DFT results

Compound; Symmetry; Case; Theory; Remark; Result
Mg4Pd2GaAl; P-6m2, hexagonal; -; LDA; doubtful: the k-mesh, or the interpolation on it, may be too coarse; mean density of states in a window of roughly ±0.4 eV centred on E_F 0.293 states/eV per atom
Sn3Si3C4Ge2; P3m1; at 2 GPa; PBEsol; -; mean density of states in a window of roughly ±0.4 eV centred on E_F 0.138 states/eV per atom
Nb2W3TiC6; P4mm, tetragonal; -; rSCAN; -; mean density of states in a window of roughly ±0.4 eV centred on E_F 0.405 states/eV per atom
triclinic CuWO4; P-1; +3% uniaxial strain along [001], other dimensions held; PBEsol; -; "mean density of states in a window of roughly ±0.4 eV centred on E_F 0.383 states/eV per atom; elastic strain energy 3.911 meV atom⁻¹; σ_uniaxial (tensile > 0) 4.101 GPa"
Gd2Ni8PbGe; Immm, orthorhombic; -; r2SCAN; -; "mean density of states in a window of roughly ±0.4 eV centred on E_F 0.735 states/eV per atom; spin polarization ratio near the Fermi energy 5.22 %; highest spin moment of any atom 7.079 μ_B"
In2GaAs3; C2/m; at 2 GPa; r²SCAN-L; -; mean density of states in a window of roughly ±0.4 eV centred on E_F 0.302 states/eV per atom
LaIrBiO6; P-31c, trigonal; -; PBEsol+SOC; doubtful: the average over energy may be far from the value at the Fermi level itself, and can even change the other way; mean density of states in a window of roughly ±0.4 eV centred on E_F 0.398 states/eV per atom
NbMoS4; P-3m1, trigonal; -; HSE06; -; mean density of states in a window of roughly ±0.4 eV centred on E_F 0.291 states/eV per atom
SnAl2GeP4; Amm2, orthorhombic; 100% unlike-species pairs, Amm2 ordering; LDA; -; mean density of states in a window of roughly ±0.4 eV centred on E_F 0.249 states/eV per atom
HfCr2N; Immm, orthorhombic; -; r2SCAN; -; "mean density of states in a window of roughly ±0.4 eV centred on E_F 0.787 states/eV per atom; spin polarization ratio near the Fermi energy 3.55 %; highest spin moment of any atom 3.001 μ_B; total-energy difference E − E(ordered Cmmm) 22.07 meV atom⁻¹"
Ag2ZnSnS2Te2; Ama2, orthorhombic; -; BEEF-vdW; -; mean density of states in a window of roughly ±0.4 eV centred on E_F 0.356 states/eV per atom
Ti3Nb2V2N7; R3m, rhombohedral; at 20 GPa; r2SCAN; -; mean density of states in a window of roughly ±0.4 eV centred on E_F 0.525 states/eV per atom
MnIr3O8; R-3m, rhombohedral; -; r²SCAN+rVV10; doubtful; "mean density of states in a window of roughly ±0.4 eV centred on E_F 0.559 states/eV per atom; highest spin moment of any atom 3.176 μ_B"
Al7N5P2; R3m, rhombohedral; -; r2SCAN; -; mean density of states in a window of roughly ±0.4 eV centred on E_F 0.089 states/eV per atom
Au2CuPd7Sn2; Cm, monoclinic; -; r2SCAN; -; mean density of states in a window of roughly ±0.4 eV centred on E_F 0.393 states/eV per atom
Ta2Pt2GeSi; Pmc21, orthorhombic; -; r2SCAN; -; mean density of states in a window of roughly ±0.4 eV centred on E_F 0.481 states/eV per atom
Pb2YFe3O8; P4/mmm; -; PBEsol; -; "mean density of states in a window of roughly ±0.4 eV centred on E_F 0.411 states/eV per atom; spin polarization ratio near the Fermi energy -59.43 %; highest spin moment of any atom 3.031 μ_B"
NbW2AlC2; P63/mmc, hexagonal; -; HSE06; doubtful: the average over energy may be far from the value at the Fermi level itself, and can even change the other way; mean density of states in a window of roughly ±0.4 eV centred on E_F 0.402 states/eV per atom
NbMoTi4Si2C8; Pm, monoclinic; -; HSEsol; -; mean density of states in a window of roughly ±0.4 eV centred on E_F 0.224 states/eV per atom
Ru2PdNiSiGe3; P1, triclinic; 17% unlike-species pairs, P1 ordering; N12; -; mean density of states in a window of roughly ±0.4 eV centred on E_F 0.380 states/eV per atom
Sc2Ti2Ni7Pd5; I-42m, tetragonal; +3% isotropic strain within the (001) plane; r2SCAN; -; "mean density of states in a window of roughly ±0.4 eV centred on E_F 0.727 states/eV per atom; elastic strain energy 15.06 meV atom⁻¹; average in-plane normal stress (+ tensile, − compressive) 5.887 GPa"
Fe14CoGa; Cmmm, orthorhombic; -; r2SCAN; -; "mean density of states in a window of roughly ±0.4 eV centred on E_F 0.512 states/eV per atom; spin polarization ratio near the Fermi energy -36.26 %; highest spin moment of any atom 2.622 μ_B"
MnPt2Pd8; C2/m, monoclinic; collinear AFM, moments changing sign from one (110) plane to the next; r2SCAN; -; "mean density of states in a window of roughly ±0.4 eV centred on E_F 1.254 states/eV per atom; highest spin moment of any atom 4.281 μ_B; total energy relative to the ferromagnetically initialized calculation 25.96 meV per Mn atom"
Zr8Ru3Pd; P4/mmm, tetragonal; -; r2SCAN; -; "mean density of states in a window of roughly ±0.4 eV centred on E_F 0.819 states/eV per atom; G_Hill 60.64 GPa; Young's modulus (Voigt–Reuss–Hill average) 158.8 GPa; c11 252.8 GPa; c12 90.26 GPa; c13 96.94 GPa"
Nb3Mn5Co3Zn; P3m1, trigonal; +1.5% axial strain along [0001] at fixed cross-section; PBEsol; -; "mean density of states in a window of roughly ±0.4 eV centred on E_F 1.185 states/eV per atom; spin polarization ratio near the Fermi energy -3.90 %; highest spin moment of any atom 0.785 μ_B; elastic strain energy 3.174 meV atom⁻¹; σ_uniaxial (tensile > 0) 5.539 GPa"
Ge5C7; Cm; -1.2% biaxial strain in the (001) plane; r2SCAN; -; "mean density of states in a window of roughly ±0.4 eV centred on E_F 0.171 states/eV per atom; average in-plane normal stress (+ tensile, − compressive) -4.349 GPa"
TaNb10; C2/m, monoclinic; -; r2SCAN; -; mean density of states in a window of roughly ±0.4 eV centred on E_F 1.369 states/eV per atom
HfZr2PdNi3Sb4; Pm, monoclinic; +1.6% isotropic strain within the (001) plane; r2SCAN; -; "mean density of states in a window of roughly ±0.4 eV centred on E_F 0.448 states/eV per atom; elastic strain energy 4.644 meV atom⁻¹; average in-plane normal stress (+ tensile, − compressive) 2.386 GPa"
MnGe2; P4/mmm, tetragonal; collinear AFM, moments changing sign from one (100) plane to the next; TM; -; "mean density of states in a window of roughly ±0.4 eV centred on E_F 0.598 states/eV per atom; highest spin moment of any atom 0.836 μ_B"
Ta4V6GaSi; P-3m1, trigonal; -; PBEsol; -; mean density of states in a window of roughly ±0.4 eV centred on E_F 1.005 states/eV per atom
Nb2TiVO8; Cmmm, orthorhombic; -; r2SCAN; -; "mean density of states in a window of roughly ±0.4 eV centred on E_F 0.348 states/eV per atom; spin polarization ratio near the Fermi energy 63.64 %; highest spin moment of any atom 1.834 μ_B"
NiSi2P3; Cm, monoclinic; -; SCAN; -; mean density of states in a window of roughly ±0.4 eV centred on E_F 0.286 states/eV per atom